Calculated properties

## polar orthorhombic ZrO2, point defect Hf_{Zr}
DD-RSH-CAM results
remark: a further charge may be stable
only stable charge state: 0.00 e